Calculated properties

crystal; symmetry; case; functional; remark; result; observed
α-FeF3; -; temperature: 300; Boltzmann equation in PET-OMat, on a structure that the potential relaxed and DFT didn't; without scattering by spins; "mean lattice thermal conductivity at 300 K by the Boltzmann equation in a learned potential 6.05 W/(m K); lattice thermal conductivity in its best direction at 300 K by the Boltzmann equation in a learned potential 7.59 W/(m K); lattice thermal conductivity in its worst direction at 300 K by the Boltzmann equation in a learned potential 5.28 W/(m K); ratio of the best direction's lattice thermal conductivity to the worst's at 300 K by the Boltzmann equation in a learned potential 1.44; mean lattice thermal conductivity with one isotope of each element at 300 K by the Boltzmann equation in a learned potential 6.06 W/(m K); lattice thermal conductivity along a at 300 K by the Boltzmann equation in a learned potential 5.28 W/(m K)"; -
FeZn2; I4/mmm; -; r²SCAN; -; formation energy -0.01 eV/atom; -
3R-NbSe2; -; -; r²SCAN; -; "root-mean-square Fermi velocity 2.66 10⁵ m/s; plasma frequency along a 3.32 eV; plasma frequency along b 3.32 eV; plasma frequency along c 0.98 eV; mean plasma frequency within the layers in r2SCAN 3.32 eV"; -
bismuth tantalum oxide BiTaO4; Pbcn; -; r2SCAN+rVV10; -; magnetic moment 0.00 μB/atom; -
Hf-Co-Ga compound Hf4CoGa; F-43m; -; r²SCAN; -; "shear modulus 54 GPa; Young's modulus 142 GPa"; -
chalcopyrite ZnSiAs2; I-42d; -; DD-RSH-CAM with spin-orbit coupling; -; calculated band gap 1.69 eV; band gap 1.7 eV (chalcopyrite, 300 K, direct)
Li2MnGeO4; Pmn21; -; HSE06; without scattering by spins; "lattice thermal conductivity along a at 300 K by the Boltzmann equation in HSE06 15.91 W/(m K); lattice thermal conductivity along b at 300 K by the Boltzmann equation in HSE06 7.38 W/(m K); lattice thermal conductivity along c at 300 K by the Boltzmann equation in HSE06 10.74 W/(m K); mean lattice thermal conductivity with one isotope of each element at 300 K by the Boltzmann equation in HSE06 11.54 W/(m K); lattice thermal conductivity in its best direction at 300 K by the Boltzmann equation in HSE06 15.91 W/(m K)"; -
Mg3Nb2O8; Cmce; -; the Bethe-Salpeter equation for an X-ray absorption spectrum (on r2SCAN's bands); at one of O's 3 sites; cross-section at the first peak of the O K edge by the Bethe-Salpeter equation 2.42 Mb; -